Calculated properties

Compound; Space group; Case; Functional; Result; expt.
Ca3Al2P4; C2/c; Si on P's site; the study of a defect (r2SCAN, along one configuration coordinate); "room-temperature spectral width of the acceptor emission 0.33 eV; Huang–Rhys parameter S of the defect center 11.5"; -
Ta5Mo2C5; I4/mmm, No. 139; -; DFT-r2SCAN; "G-modulus 186 GPa; elastic modulus (E) 465 GPa"; -
Ga14Se19; C2; -; r2SCAN+rVV10; "G-modulus 22 GPa; elastic modulus (E) 53 GPa"; -
Pd5B2; P-3m1, No. 164; -; DFT-r2SCAN; enthalpy of formation -0.12 eV atom⁻¹; Pd5B2 (Mn5C2 type, C2/c): formation enthalpy = -179.3 kJ/mol